Simulation summary

Formula	Space group	Case	Method	Remark	Result	measured
K2TeI2Br2	Fmmm	-	r2SCAN meta-GGA	-	bulk elastic modulus 11 GPa	-
germanium diselenide (GeSe2)	I-42d	substitutional Zn impurity at the Ge site, substituted fraction x = 1/10	HSE06 hybrid DFT	-	calculated largest gap near EF 2.031 eV; calculated E_gap (HOMO-LUMO) 0.000 eV; total spin moment ms of the cell 2 μ_B; maximum atom-resolved spin moment 0.243 μ_B	undoped GeSe2 (amorphous): optical gap = 2.25 eV
hexagonal yttrium disilicide	-	substitutional As impurity at the Si site, 12.5% As-doped	r2SCAN meta-GGA	-	a-axis length 4.064 Å; cell parameter along the c axis 3.965 Å; mean dopant–neighbour distance over the 3 closest atoms 2.513 Å; change in cell volume per atom 2.687 %	-
BaHfAs2	R-3m	(11-20) surface, 10.0 Å film	r2SCAN+SOC	doubtful: it includes the strain energy of another functional's geometry	surface energy 0.85 J m-2	-
Mg3AlSc2Cd2	Immm	-	DFT (PBEsol)	-	E_f -0.23 eV per atom	-
ZnCdGaNO2	P2_1	-	SevenNet-l3i5 (machine-learned potential)	-	E_f -0.99 eV per atom	-
Zr2TaSnSe8	-	neutral Ta antisite on the Zr site (site 1 of 2) in a sheet, relative to the pure elements, supercell of 36 atoms	MS-B86bl	doubtful: it includes the strain energy of another functional's geometry	energy of formation 1.90 eV	-
NbPd2	Immm	substitutional In impurity at the Nb site, substituted fraction x = 1/9	optB88-vdW	doubtful: it includes the strain energy of another functional's geometry	energy of substitution 0.71 eV	-
Sc6BiSe3	P2_1/m	-	r2SCAN meta-GGA	-	E_f -1.22 eV per atom	-
Cu2HgSiSe4	Pmn2_1	substitutional Ge impurity at the Si site, substituted fraction x = 1/4	WC	doubtful: it includes the strain energy of another functional's geometry	energy of substitution 0.46 eV	-
SrRhZn	Pnma	-	optB88-vdW	doubtful: it includes the strain energy of another functional's geometry	E_f -0.42 eV per atom	-
Ta5BGe3	P6_3/mcm	neutral C interstitial, supercell size: 36 atoms	HSE06 hybrid DFT	-	D(E) averaged from about 0.4 eV below to about 0.4 eV above EF 0.328 states/eV per atom	-
TaCo3	P63/mmc	(0001) surface, 10.3 Å film	r2SCAN meta-GGA	-	D(E) averaged from about 0.2 eV below to about 0.2 eV above EF 0.433 states/eV per atom; spin polarization P close to the Fermi level -52.24 %; maximum atom-resolved spin moment 1.414 μ_B	-
YbAu2Si2	-	slab cut parallel to the (100) plane, thickness ~11 Å, Ag replacing the outermost Au atoms	HSE06 hybrid DFT	-	work function φ 4.35 eV	-
Ca2Pt3AgGe4	P-4m2	neutral vacancy on the Pt sublattice (5-fold site), relative to the pure elements, supercell of 30 atoms	r2SCAN meta-GGA	-	energy of formation 2.17 eV	-
Ni2Ag2Cu2Al9	P3m1	neutral vacancy on the Ni sublattice (site 2 of 2), relative to the pure elements, supercell of 45 atoms	HSE06 hybrid DFT	doubtful: it includes the strain energy of another functional's geometry	energy of formation 2.27 eV	-
Sr4Nb3O10	I4/mmm	substitutional Y impurity at the Sr site (9-fold site), substituted fraction x = 1/8	PET-OMAD-S (machine-learned potential)	-	energy of substitution 0.72 eV	-
Hf2NbPd9	P4/mmm	neutral vacancy on the Hf sublattice, relative to the pure elements, supercell of 24 atoms	TM	doubtful: it includes the strain energy of another functional's geometry	energy of formation 3.05 eV	-
elpasolite-type K2LiFeF6	-	substitutional O impurity at the F site, substituted fraction x = 1/24	HSE06 hybrid DFT	-	a-axis length 8.052 Å; mean dopant–neighbour distance over the 2 closest atoms 2.085 Å; change in cell volume per atom -0.290 %	-
SrPtNiGa2	Cmme	-	DFT (PBEsol)	-	D(E) averaged from about 0.4 eV below to about 0.4 eV above EF 0.531 states/eV per atom	-
Sc3NiGa3Ge2	P31m	substitutional Si impurity at the Ge site, substituted fraction x = 1/6	HSE06 hybrid DFT	-	energy of substitution 0.02 eV	-
Ta2Ru3Al	P4/mmm	-	MACE-MPA-0 (machine-learned potential)	-	Hill-averaged shear modulus GH 93.41 GPa; modulus of elasticity (Hill average) 250.2 GPa; elastic modulus C11 345.3 GPa; elastic modulus C12 204.1 GPa; elastic modulus C13 212.8 GPa; elastic modulus C33 390.7 GPa	-
Mn3Co4Pt	P4mm	neutral vacancy on the Pt sublattice, relative to the pure elements, supercell of 32 atoms	DFT (PBEsol)	doubtful	energy of formation 2.86 eV	-
K2TlPO4	Imm2	(100) surface, 5.7 Å film	MACE-MPA-0 (machine-learned potential)	-	surface energy 0.27 J m-2	-
EuZnSbF	-	slab cut parallel to the (100) plane, thickness ~8 Å, As replacing the outermost Sb atoms	DFT (PBEsol)	-	ionization potential 2.59 eV	-
Hf3TiTe8	R-3m	two-dimensional structure, layer number N = 1	rVV10	-	calculated energy band gap 0.00 eV	-
Ba2Lu2O5	P4/mmm	N substituting for O (6-fold site), 1 in 20	r2SCAN meta-GGA	-	total spin moment ms of the cell 1 μ_B; maximum atom-resolved spin moment 0.497 μ_B	-
Mn2CoPtNi2Al2	P-4m2	neutral Al antisite on the Pt site, relative to the pure elements, supercell of 32 atoms	MACE-MPA-0 (machine-learned potential)	-	energy of formation 1.13 eV	-
Pd2Te3	R-3m	-	r2SCAN meta-GGA	-	E_f -0.33 eV per atom	-
Cd3Zn2Se2Te3	Imm2	-	Stillinger-Weber (force field)	-	atomic volume 29.1 Å³/atom	-
Ta2Co3Cu3	Cm	(010) surface, 7.2 Å film	r2SCAN meta-GGA	-	net magnetization 0.31 Bohr magnetons per atom	-
Be3Mn4Si3O12S	P-43n	-	HSE06 hybrid DFT	not the ground state	E_f -2.56 eV per atom	-